Computed values

I* on Co/Si-terminated CoSi(100) / r²SCAN+rVV10//rev-vdW-DF2 (remark: the same calculation in rev-vdW-DF2 missed its lab check on binding energies; the slab's lower magnetic state isn't used) / adsorption free energy in the harmonic approximation at 200 °C and 10 Pa -1.80 eV / adsorption free energy in the harmonic approximation at 300 °C and 10 Pa -1.60 eV / adsorption free energy in the harmonic approximation at 400 °C and 10 Pa -1.40 eV